Calculations on an O atom (bonded to 2 In, 1 Ga and 1 Zn; 3.66 Å from the defect) at interstitial H (charge -1; as a hydroxyl; nearest metals Ga at 2.5 Å, In at 2.6 Å, In at 2.7 Å, Ga at 2.8 Å and In at 3.1 Å) in amorphous In-Ga-Zn-O (In:Ga:Zn = 4:1:1) with r2SCAN (remark: such values missed their lab check; a learned potential made the glass; metals trap two of the electrons, and in HSE06 such forms are almost never as stable as charge +1; includes a lasting rearrangement of the glass) yield a quadrupole coupling C_Q of ¹⁷O of 2.94 MHz and a field-gradient asymmetry η of 0.81.
Calculations on the N-C pair (N_Si–C_Si) in diamond cubic silicon (charge 0, spin 1/2, about C3v symmetry, nucleus: Si with 4 Si at 2.35 to 2.36 Å, 4.03 Å from the atom with the most spin, mean of 3 alike) with HSE06 (remark: sensitive to the k-mesh; the isotropic part lacks core polarization) yield a principal ²⁹Si hyperfine value (smallest in size) of 4.04 MHz, a principal ²⁹Si hyperfine value (middle in size) of 5.14 MHz and a principal ²⁹Si hyperfine value (largest in size) of 5.60 MHz.
Calculations on Ti(C2H5)(CH3)Cl2* + H* → Ti(CH3)Cl2* + C2H6* over the Al-terminated γ-TiAl (110) surface with r2SCAN+rVV10//rev-vdW-DF2 (remark: the same calculation in rev-vdW-DF2 missed its lab check; a much lower path may exist; the slab's lower magnetic state isn't used) yield an activation barrier from the separately adsorbed reactants of 1.47 eV.
Calculations on the etch step (*O)3Si(OH) + H2O(g) + H2O(g) → (*O)2Si(OH)2 + *OH + H2O(g) (H2O breaking the Si-O back bond, with a second H2O as the proton's relay) on amorphous SiO2 with 4.1 OH per nm² (at the Si that starts bonded to O at 1.60, O at 1.63, O at 1.64 and O at 1.64 Å, whose 1.64 Å bond breaks, 1.45 nm² cell) with r2SCAN+rVV10 (remark: one patch of a glass that a learned potential made; one site of one small amorphous model; the surface is metastable, as it has a lower form; charges from the smooth valence density) yield a Bader charge of the reacting Si atom at the transition state of 3.25 e.
With ωB97M-V//ωB97X-D3(BJ), we obtain for the gas-phase dissociation NSi2H6⁻ → SiH3NSiH2 + H⁻ (parent molecule: disilylaminyl radical) (remark: not checked against measurements) a dissociation energy at 0 K of 3.93 eV.
Calculations on the reaction Al* + PMe3(g) → Al(PMe3)* at a top Al atom (originally bonded to 3 F and 3 O) on fluorinated α-Al2O3 (0001) surface with an F coverage of 10.2 nm⁻² (restructured surface, 1.37 nm² supercell) with RPBE//r2SCAN+rVV10 (remark: not checked against measurements; a state may be metastable; the starting site has a lower form; the surface has many rebuilt forms, and lower ones may exist) yield a reaction energy of the ligand's uptake of -0.98 eV.
With r2SCAN+rVV10, we obtain for an inhibitor layer of ethanol (bound by EtOH + OH* → C2H5O* + H2O) on non-crystalline Ta2O5 with 4.7 surface OH groups per square nanometer (1.27 nm² supercell, coverage of 0.8 molecules/nm²) (remark: one patch of a glass that a learned potential made; the slab has a lower form) a fraction of the surface covered by the molecules' van der Waals spheres of 0.16, a diameter of the widest opening of 9.8 Å and a mean height of the molecules' top atoms above the surface of 2.1 Å.
Calculations on the reaction H(g) + H* → H2(g) (abstraction by a radical) at a surface N atom on H-covered AlN(000-1) (H on three top atoms in four, 1.00 nm² cell) with transition-state theory on r2SCAN+rVV10 (remark: this method missed its lab check on barriers) yield a log10 of the rate of crossing the barrier in s⁻¹ (from the gas at 1 Torr, per free site, 1100 °C) of 5.0, a log10 of the rate of crossing the barrier in s⁻¹ (from the gas at 1 Torr, per free site, 1350 °C) of 5.1 and a log10 of the rate of crossing the barrier in s⁻¹ (from the gas at 1 Torr, per free site, 1600 °C) of 5.2.
Calculations on the attack of two HF molecules in water that cleaves the Si–O bond of Si(OSiH3)(OH)2-OSiH3 (a molecular model of SiO2) (microsolvated by 3 additional H2O, c(preassociated etchant) = 1 mol/L, associative path) with r2SCAN-D4/SMD//B3LYP-D4 (remark: this method missed its lab check; in ωB97M-V/SMD it lies below a neighboring minimum, so is no barrier from that side) yield a Gibbs energy of the second transition state relative to the separated reactants (H transfer, 25 °C) of 34.7 kJ/mol.
With r2SCAN, we obtain for interstitial H next to interstitial H in HfO2 (space group Pca21) (charge 0, C1 symmetry, local vibrational mode: the 2nd highest of 4, a rattling of H2 mixed with its rotation, which is far from harmonic) an isotope shift of the harmonic wavenumber (D in place of H at both of the defect's H) of -341.7 cm-1 and a harmonic H/D wavenumber ratio (D in place of H at both of the defect's H) of 1.388.
With one-shot HSE06 on r2SCAN+rVV10 orbitals and geometries, we obtain for an unsupported 12-cation-layer ZrO2 (100) slab cleaved from the tetragonal P42/nmc phase (orientation given in the axes of a 3.6 × 3.6 × 5.2 Å cell, both faces clean) (remark: this method missed its lab check; the k-mesh can miss a band edge) an ionisation energy (from the bulk band edge, mean of both faces) of 6.92 eV.
Calculations on the initial uptake of bis(ethylcyclopentadienyl)ruthenium after the inhibitor trimethylamine (100 Pa; a full layer wherever it stays) on bare Ru(0001) versus methylated amorphous SiO2 (a model of SiOCH), with 2.8 Si-CH3 and 1.4 OH per nm² (precursor at 10 Pa) with transition-state theory on rev-vdW-DF2//r2SCAN+rVV10 (no better than guessing on published processes) (remark: this method missed its lab check on sticking probabilities; first steps on ideal surfaces, not a film's selectivity; one patch of a glass that a learned potential made; the slab may have a lower form; this approach missed its lab check on selectivity; uptake on Ru(0001) is rough; uptake on SiOCH may be too high) yield a log10 of the uptake rate on Ru(0001) over that on SiOCH (250 °C) of 8.5 and a log10 of the uptake rate on Ru(0001) over that on SiOCH (350 °C) of 6.4.
With transition-state theory on rev-vdW-DF2//r2SCAN+rVV10, we obtain for the reaction Hf(OiPr)4 → C12H27HfO4* + H* (by C-H scission; Hf(OiPr)4 = tetraisopropoxohafnium) at a full inhibitor layer of butanethiol (bound by BuSH → C4H9S* + ½ H2; 6.1 per nm²) on Cu(111) (clean surface) (1.48 nm² supercell, gas pressure 10 Pa) (remark: not checked against measurements; a surface atom is drawn up, over an unknown barrier; from a constrained structure, not a true saddle; with estimated vibrations) a Arrhenius activation energy of the reaction from the adsorbed state (250 °C) of 3.54 eV, a log10 of the rate constant of the reaction from the adsorbed state in s⁻¹ (250 °C) of -22.2 and a log10 of the reaction probability per collision (250 °C) of -37.0.
With ωB97M-V//ωB97X-D3(BJ), we obtain for the gas-phase dissociation NMe2Pr → CH3NCH2CH2CH3 + CH3 (parent molecule: N,N-dimethylpropylamine) (remark: not checked against measurements) a bond dissociation energy at 0 K of 3.25 eV.
With r2SCAN with HSE06 band edges, we obtain for Cr at the Al position (Cr_Al) in ordered Ga0.125Al0.875N (space group Cm, No. 8) (ordered alloy, Wyckoff 4b, NN: 4 N, d_avg = 1.89 Å, growth limit of lowest defect formation energy, Δμ(Cr) = -0.46 eV, Δμ(Al) = -1.97 eV vs. elements) (remark: an unsure finite-size correction; not checked against measurements) a formation energy with Fermi level at valence band top (charge +3) of -1.79 eV.
With HSE06, we obtain for Al,F-codoped t-ZrO2 (P42/nmc) with 3.12% Al on the cation sublattice and 1.56% F on the anion sublattice (no applied stress, one SQS realization with cell contents Zr31AlO63F) (remark: not checked against measurements) a shortest edge of the pseudocubic cell of 5.070 Å, a middle edge of the pseudocubic cell of 5.070 Å and a longest edge of the pseudocubic cell of 5.204 Å.